DFT results

compound, space group, method, volume [Å³/atom]
Co2GeSi, P21/m, GGA-PBE, 12